[SevenNet-0 (machine-learned potential)] Zr4S4SeTe3 [Cm]: formation enthalpy = -1.24 eV/atom